* PtSn3S4Se2Te2 (#1): rVV10 formation energy -0.3 eV atom⁻¹
* HfZnN2 (#122): PET-OMat-S (machine-learned potential) elastic Debye temperature θD 332.7 K
* BiAg5Ba2Se5S (#8): optB86b-vdW (remark: doubtful: it includes the strain energy of another functional's geometry) E_mix (ref. Ba2Ag5BiS6 and Ba2Ag5BiSe6, both C2/m) 3.34 meV per atom
* Rb2HSeI (#11): PET-OMAD-S+D3(BJ) (machine-learned potential) (remark: doubtful: it relaxed to a cell whose proportions differ from the given one's by over 8%) formation energy -1.1 eV atom⁻¹
* SnNiPd2 (#123): MS-B86bl formation energy -0.4 eV atom⁻¹
* CdBi2Te2Se2 (C2): DFT (LDA) mean atomic volume 30 Å³ per atom
* Ni3ZrSi2 (#191): DFT-HSE06 (remark: doubtful) Voigt–Reuss–Hill shear modulus 121.3 GPa, Hill-averaged Young's modulus 300.4 GPa, C11 340.1 GPa, C12 92.13 GPa, C13 110.6 GPa, C33 431.3 GPa
* VSr3PO8 (#160), pressurized to 2.5 GPa: DFT-r2SCAN (remark: without LO-TO splitting) highest Γ-point phonon frequency 1041 cm⁻¹
* boron monoselenide (BSe) (#166), biaxially strained by +2% in the (0001) plane: r2SCAN+D3(BJ) (remark: doubtful: two programs disagree under rev-vdW-DF2) mean atomic volume 17 Å³ per atom
* Zn4PtIr2 (#65): r2SCAN-L (remark: doubtful: it includes the strain energy of another functional's geometry) formation energy -0.3 eV atom⁻¹
* Mg2CaTe3 (#71): DFT-r2SCAN (remark: without LO-TO splitting) highest Γ-point phonon frequency 209 cm⁻¹
* B4P2AsSb (#115): PET-OMat-S (machine-learned potential) formation energy 0.0 eV atom⁻¹
* SrSb (#194): DFT-HSE06 (remark: doubtful: it includes the strain energy of another functional's geometry) formation energy -1.1 eV atom⁻¹
* AlAg2Eu2 (#71): SevenNet-0 (machine-learned potential) lowest zone-centre optic mode frequency (negative when imaginary) 59.06 cm⁻¹
* Sc3PtGa2Al3 (P-62m): DFT-HSE06 calculated band gap Eg 0.0 eV
* PbRbCsBrI3 (#44): DFT-HSE06 (remark: doubtful: it includes the strain energy of another functional's geometry) E_mix (ref. Cs2PbBrI3 and Rb2PbBrI3, both Immm) 0.668 meV per atom
* MgScPt (I4mm): DFT-PBEsol elastic Debye temperature θD 271.2 K
* Ga3AlInCuO8 (#160): BEEF-vdW (remark: doubtful: it includes the strain energy of another functional's geometry) E_mix (ref. CuInAl4O8 and CuInGa4O8, both F-43m) 4.122 meV per atom
* CdMg2O3 (#164), biaxially strained by -1.6% in the (10-10) plane: GLLB-SC calculated direct band gap 4.355 eV
* In3As2 (#166): vdW-DF3-opt2 mean atomic volume 25 Å³ per atom
* BiZrLi (#129): WC near-Fermi-level density of states (DOS, window half-width ≈ 0.2 eV) 0.965 states/eV per atom
* W3V2Ti2 (#166): DFT (LDA) near-Fermi-level density of states (DOS, window half-width ≈ 0.2 eV) 1.433 states/eV per atom
* MnCr2Zr (#216), in the TiCr2Mn lattice: DFT-r2SCAN (remark: doubtful) net spin moment 0.1 μ_B/atom
* Ac3K2CsTe6 (#12): DFT-r2SCAN mean atomic volume 44 Å³ per atom